Simulation summary

Compound  System  Theory  Remark  Result
GaN  gallium vacancy, charge -3, atom: N with 3 Ga at 1.84 to 1.85 Å, 2.1 Å from the defect  HSE06 ΔSCF on r²SCAN geometries  such values missed their lab check  EB(N 1s) − EB(N 1s, perfect crystal) -2.62 eV
hydroxylated α-cristobalite SiO2(101) (single silanols, 4.9 OH/nm²)  N atom (in C12H34HfN4; bonded to H, 2 C and Hf; donating an H bond to O; N-C 1.48 to 1.49 Å, N-Hf 2.41 Å) of reacted Hf(NEtMe)4 (turned into C12H34HfN4 (with H2 from the slab, on O)), θ = 0.61 nm⁻²  HSE06 ΔSCF on r²SCAN+rVV10 geometries  not checked against measurements; other products may be lower  N 1s CLS (reference: N bound to 2 C and 1 Hf in gas-phase TEMAHf) 3.00 eV